Simulation summary

Within r2SCAN+rVV10, the 180° domain wall on (100) in polar orthorhombic (Pca21) ZrO2 (with the tetragonal pattern kept and the polar layers in register, at -2% biaxial strain across the polar axis) is found to have a mean bond length of Zr (inside a domain) of 2.143 Å, a mean bond length of Zr (at the wall) of 2.138 Å and a mean bond length of Zr (at the moving wall's transition state) of 2.145 Å.